First-principles data

crystal  symmetry  case  functional  result
elemental rhodium  No. 225  N atom adsorption on the (111) surface, unreconstructed vicinal (332), close-packed B-type steps (triangular microfacet), terrace width 12.3 Å, one N per 8.0 Å of step length, N in an fcc site at the step, bound to 2 step-edge and 1 terrace Rh  GGA-PBEsol  height h above the ideal (unrelaxed) step edge 1.12 Å; signed horizontal distance from the ideal, unrelaxed step edge (downhill positive) -0.73 Å; shortest nitrogen-rhodium distance 1.89 Å
elemental ruthenium  No. 194  Br atom adsorption on the (0001) surface, (01-19) vicinal slab, no reconstruction, alternating A/B steps, avg. terrace width 10.5 Å, coverage: 1 Br per 8.1 Å of step, site: hcp at B step (close-packed, triangular microfacet), Br-Ru bonds: 1 edge + 2 terrace  GGA-PBEsol  height h above the ideal (unrelaxed) step edge 1.97 Å; signed horizontal distance from the ideal, unrelaxed step edge (downhill positive) -1.48 Å; shortest bromine-ruthenium distance 2.54 Å
iridium  No. 225  C atom adsorption on the (111) surface, step-bound C* with 2 Ir of the edge row in its first shell, 1 C* per 8.1 Å of close-packed B step (triangular microfacet), unreconstructed vicinal (332), 12.5 Å terraces  GGA-PBEsol  height h above the ideal (unrelaxed) step edge 1.02 Å; signed horizontal distance from the ideal, unrelaxed step edge (downhill positive) 0.40 Å; shortest carbon-iridium distance 1.86 Å